Simulation summary

A Cl atom (bonded to 3 Y of the surface) of reacted SiMe3Cl (split into C3H9Si (on O and Y) and Cl (on Y)) on bare bixbyite Y2O3(111) (coverage 0.52 per nm²) was studied in r2SCAN+rVV10 (remark: other products may be lower), where its shortest bond length Cl-Y (to the surface) equals 2.89 Å, its longest bond length Cl-Y (to the surface) equals 3.00 Å and its height above the adsorbate-free surface's top heavy atom equals 0.9 Å.